LaIn2N3 in No. 164, neutral La vacancy, 24-atom cell by DFT (PBEsol) -> mean radial displacement of the defect's first coordination shell (positive outward) 0.125 Å, greatest distance moved by any host atom 0.134 Å
In5GaAs6 in Amm2, neutral In vacancy (next to 6 As, 1 Ga and 1 In), 24-atom cell by DFT (PBEsol) -> mean radial displacement of the defect's first coordination shell (positive outward) -0.214 Å, greatest distance moved by any host atom 0.995 Å
Cd2Zn2S3Se in Pm, neutral S vacancy (site 3 of 3), 32-atom cell by DFT (r2SCAN) -> mean radial displacement of the defect's first coordination shell (positive outward) -0.277 Å, greatest distance moved by any host atom 0.659 Å
GeSi3O8 in No. 10, neutral Si vacancy (site 1 of 2), 48-atom cell by DFT (r2SCAN) -> mean radial displacement of the defect's first coordination shell (positive outward) 0.122 Å, greatest distance moved by any host atom 0.184 Å